Simulation summary

We ran r2SCAN + Landauer transport on the Σ21 (541)[-111] symmetric tilt grain boundary in bcc W (remark: this method missed its lab check; may not be converged) and found that its areal resistance is 1.33 fΩ m², its average probability of electron reflection is 52.2 % and its conductance per area from the Landauer formula is 0.3913 ×10¹⁵ S/m².

We ran rev-vdW-DF2 on NH2 adsorbed on Mo(110) precovered with 4.5 N(CH3)2 per nm² (1.12 nm² cell) (remark: the layer rearranges into a higher form than its reference, and a lower one may exist) and found that its net Bader charge of the adsorbate is -0.54 e, its adsorbate-induced work function change is -0.06 eV and its highest-frequency harmonic mode of the adsorbate is 3407 cm-1.

When Ga on Zn's site next to a vacancy of O in InGaZnO4 (space group P2/m) (with its cations ordered, on the O site with 2 Ga + 2 Zn neighbours at a mean 1.99 Å, net spin 1 μB at charge +2 and 0 μB at charge +1, in a metastable form at charge +2) is calculated with HISS (remark: one charge is never the lowest (negative U); the pair isn't bound at some charges), the configuration coordinate displacement ΔQ for the +2/+1 transition is 5.14 amu^½ Å and the maximum ionic displacement between the +2 and +1 charge states is 0.31 angstrom.

When the gas-phase reaction Ru(Me-amd)2(CO)2 → Ru(Me-amd)2(CO) + CO (Me-amd: N,N'-dimethylacetamidinato) is calculated with r2SCAN-D4//PBE0-D3(BJ) (remark: this method missed its lab check), the BDE at 298 K is 202.4 kJ mol⁻¹.

When a regular O atom near the interface of amorphous SiO2 on β-Ga2O3(-201) (1.3 Å into the amorphous SiO2 from interface 2, total charge +1, reaction: among the atoms of O-H, a step that breaks Ga-O, Ga-O and O-H and forms O-H) is calculated with r2SCAN meta-GGA (remark: one path at one site in one model; the products have a lower arrangement; not checked against measurements), the E$_{FS}$ − E$_{IS}$ is 0.65 eV.

We ran r2SCAN + dilute-defect thermodynamics on a Si vacancy in LuSi (space group Cmcm, orthorhombic) (remark: this method missed its lab check on diffusion in compounds) and found that its effective defect formation energy E$_{f}$,eff from the local Arrhenius slope of concentration at 300 °C, stoichiometric compound is 2.11 eV, its effective formation energy at 300 °C with 0.2 at.% excess Lu is 0.00 eV and its effective formation energy at 300 °C with 0.2 at.% excess Si is 3.56 eV.

When Co in place of Zn at the 180° domain wall on (21-30) in wurtzite ZnO (an IDB* with a kink every 2½ cells, whose step moves those kinks, charge 0, one defect per 89 Å² of wall) is calculated with HSE06 on r2SCAN+rVV10 geometries (remark: not checked against measurements), the defect-to-DW binding energy (positive means attraction) is 0.000 eV and the absolute energy difference between the two domains is 0.001 eV.

When monoclinic (P21/c) HfO2 with Ca on 3.12% of the cation sites and compensating vacancies on 1.56% of the O sites (clamped to the polar phase's (001) plane at 0% biaxial strain, in its own lowest orientation, one quasi-random Hf31CaO63 cell) is calculated with r2SCAN meta-GGA (remark: not checked against measurements), the smallest of the three pseudocubic lattice parameters is 5.034 angstrom, the intermediate-length cell edge in the pseudocubic setting is 5.251 angstrom and the longest pseudocubic axis is 5.290 angstrom.